Calculated properties

At the r²SCAN level, Y2MgC in P63/mmc shows a largest spin moment within a sphere of 0.08 μB, a mean spin splitting in the top 1 eV of filled states of 0.032 eV, a mean spin splitting in the bottom 1 eV of empty states of 0.021 eV, a largest spin polarisation of a current of 0.0 % and a best other order less best altermagnet of 6.1 meV per magnetic atom.

At the r2SCAN+U level, monoclinic Co₂ZnSrF₈ in P2/m, No. 10 shows a largest spin moment within a sphere of 2.63 μB.

At the r²SCAN level, rhombohedral Mn₉Ta₂Hf in R-3m, No. 166 shows a largest spin moment within a sphere of 3.15 μB.

According to r²SCAN, orthorhombic FeYGe₃ in Cmmm, No. 65 has a largest spin moment within a sphere of 1.66 μB.

At the r²SCAN level, cubic FeMn₂Ge in F-43m, No. 216 shows a largest spin moment within a sphere of 3.26 μB.

According to r2SCAN+U, Sr3Mn2AlO9 in P-3m1 has a largest spin moment within a sphere of 2.50 μB.

At the r²SCAN level, Ti2CoIr2PdAl2 in P-4m2 shows a largest spin moment within a sphere of 1.58 μB.

According to r2SCAN+rVV10, NbSeS in P63mc has a largest spin moment within a sphere of 0.44 μB and a best other order less best altermagnet of -6.2 meV per magnetic atom.